## intermetallic MnCoPtNi [Imma]
DFT-PBE results
remark: doubtful: it includes the strain energy of another functional's geometry
energy of mixing ΔE_mix (reference states: Co₂PtNi and Mn₂PtNi, both in space group Cmmm): 0.980 meV atom⁻¹